Task: estimate the r²SCAN result for Ca₁₁Mn₂N₁₀ (Cm).
Answer: mean electron effective mass 4.90 electron masses

Task: estimate the r²SCAN result for La₂Rh₆GeB (Pmmn).
Answer: volume 17.2 Å³ per atom

Q: What does r²SCAN give for TaPd₈Al₂ (Immm)?
A: The formation energy is -0.62 eV per atom.

Q: What does r²SCAN give for Li₂BaP₂O₇ (C2/c)?
A: The electron density of states mass is 0.53 m_e, the effective density of conduction states at 300 K is 9.7e+18 per cm³, the distance to the next conduction band is 0.48 eV, the hole mass is 7.4 m_e, the hole density of states mass is 9.8 m_e and the effective density of valence states at 300 K is 7.7e+20 per cm³.

Q: What does r²SCAN give for LaAg4Sn (F-43m)?
A: The permittivity at 633 nm (ε1) is -13 and the permittivity at 633 nm (ε2) is 31.

Task: estimate the r2SCAN+rVV10 result for Cs4AuBrF2 (I4/mmm).
Answer: distance to the next valence band 1.21 eV

Task: estimate the r²SCAN result for PtCu15Au4 (P4/mmm).
Answer: states at the Fermi level 0.22 per eV per atom

Task: estimate the r2SCAN+rVV10 result for zirconium selenite (P-3m1).
Answer: theoretical band gap 4.43 eV

Task: estimate the r²SCAN result for Pd8AuAs2 (C2/m).
Answer: reflectance (450 nm) 53 %, reflectance (550 nm) 55 %, reflectance (633 nm) 57 % and reflectance (650 nm) 58 %

Task: estimate the r²SCAN result for Ti₅MnAl₂ (I4/mmm).
Answer: interband ε2 (3 eV) 16 and interband ε2 (5 eV) 6.1

Task: estimate the HSE result for BaTa₂Nb₂O₆ (P4/mmm).
Answer: theoretical band gap 0.00 eV

Task: estimate the r2SCAN+rVV10 result for C₅H₉NO₃S (P-1).
Answer: mean electron effective mass 5.00 electron masses